Computed values

Compound  System  Functional  Remark  Result
P42/nmc ZrO2(100) on I41/amd HfSiO4(101)  -  r2SCAN+rVV10  -  work of separation 2.45 J/m²; shortest distance across 2.02 Å; interface dipole -0.22 eV
β-Al0.75In0.5Ga0.75O3/β-Al0.75Ga1.25O3, (001) orientation, at the in-plane lattice constant of β-Ga2O3  -  a dielectric-dependent hybrid+SOC  -  electron barrier from the first layer into the second 0.553 eV; calculated first layer's gap 4.990 eV; calculated second layer's gap 5.714 eV
interstitial H at the TiC(111)/4H-SiC(0001) interface  0.76 × 10¹⁴ atoms per square centimeter  DFT-r2SCAN  a nearly equal site gives another shift; an idealized interface; this method failed its lab check on Si and Ge  shift of the electron barrier (doped less clean) -0.02 eV
KTa0.25Nb0.75O3/BiInO3, (001) orientation, at the in-plane lattice constant of BiInO3  -  a dielectric-dependent hybrid+SOC  this method failed a lab check: barrier for electrons  electron barrier from the first layer into the second 0.944 eV